Crystal & Space group & Method & Result \\
\hline
NaNpF5 & C2/c & DFT-r2SCAN & absolute value of the spin moment μ_S at the Np site (SOC included) 2.40 μ_B; net spin magnetisation including spin-orbit coupling 2.87 μB per formula unit \\
Y3MgIr3Zn2 & Amm2, #38 & DFT-r2SCAN & C44 40.3 GPa; C55 52.3 GPa; C66 54.1 GPa \\
K2Si4O9 & P-1, #2 & DFT-r2SCAN & bulk-to-shear modulus ratio 1.30; longitudinal wave speed c_L 4.57 km s⁻¹; transverse speed of sound 2.81 km s⁻¹; mean acoustic wave velocity 3.11 km s⁻¹; Debye temperature T_D 369 K; minimum lattice thermal conductivity 0.90 W/(m K) \\
SrMn2Si2 & I4/mmm, #139 & DFT-r2SCAN & V/N 19.0 Å^3/atom \\
AgZnScCl6 & P-31c, #163 & DFT-r2SCAN & electron DOS effective mass 8.4 m_e; effective density of states in the conduction band at 300 K 6.1e+20 per cm³; energy distance from the lowest conduction band to the next 0.00 eV; hole eff. mass 2.1 m_e; effective hole mass for density of states calculations 7.8 m_e; 300 K effective density of valence-band states N_V 5.5e+20 per cm³ \\
NaAmTiO4 & P21/m, #11 & DFT-r2SCAN & DOS at the Fermi level 0.14 per eV per atom \\
ZrTiI6 & C2/m, #12 & r²SCAN+U+rVV10 & conduction-band effective mass 1.30 m_e \\
Pd2Au13 & P-1 & DFT-r2SCAN & bandgap calculated with spin–orbit coupling (SOC) 0.00 eV \\